Computed values

According to r2SCAN meta-GGA, tetragonal Mn-Fe-Co compound Mn₃FeCo₄ [P4/mmm] has a magnetic moment per atom of 2.14 μB per atom.
At the HSE06 hybrid DFT level, monoclinic Pd-Fe-Pt compound PdFe₈Pt₃ [P2/m] shows a magnetic moment per atom of 2.27 μB per atom.
At the DFT (PBEsol) level, tetragonal Fe-Ir-Zn compound FeIr₂Zn [P4/mmm] (remark: not the ground state) shows a magnetic moment per atom of 0.41 μB per atom.
At the r2SCAN+SOC level, cubic molybdenum dioxide (MoO₂) [Pa3̄] shows a magnetic moment per atom of 0.67 μB per atom.
According to HSE06 hybrid DFT, rhombohedral potassium gadolinium telluride (KGdTe₂) [R3̄m] has a magnetic moment per atom of 1.75 μB per atom.
At the r2SCAN meta-GGA level, cubic Ta-Ni compound Ta₃Ni [Pm3̄n] (using the Ta₃Ru cell parameters) shows a magnetic moment per atom of 0.00 μB per atom.
According to r2SCAN+D3(BJ), VClBr3 [Pmn21] (at 1 GPa) has a magnetic moment per atom of 0.20 μB per atom.
At the r2SCAN meta-GGA level, orthorhombic Pu-Pd compound PuPd [Pnma] shows a magnetic moment per atom of 2.76 μB per atom.
According to TM, Mn3PtNi2 [Pmma] has a magnetic moment per atom of 2.18 μB per atom.
At the TASK level, tetragonal Fe-Co-Pd-Au compound Fe₄CoPdAu₂ [I4/mmm] shows a magnetic moment per atom of 1.83 μB per atom.
According to DFT (PBEsol), rhombohedral lanthanum vanadium nickel oxide (La₂VNiO₆) [R3̄] (remark: not the ground state) has a magnetic moment per atom of 0.24 μB per atom.
According to r2SCAN-L, cubic Ta-Co-Pt-Al compound TaCoPtAl [F4̄3m] has a magnetic moment per atom of 0.38 μB per atom.
According to MGGAC, AlNiO3 [R3c] has a magnetic moment per atom of 0.20 μB per atom.
According to PBEsol+SOC, tetragonal uranium oxysulfide (UOS) [P4/nmm] has a magnetic moment per atom of 0.50 μB per atom.
According to DFT (PBEsol), orthorhombic Co-Pt-Ni compound Co₂Pt₆Ni [Fmmm] has a magnetic moment per atom of 0.75 μB per atom.
At the HSE06 hybrid DFT level, orthorhombic Co-Ga compound Co₃Ga [Cmcm] (using the Co₃Si cell parameters) (remark: doubtful: it relaxed to a cell whose proportions differ from the given one's by over 8%) shows a magnetic moment per atom of 1.29 μB per atom.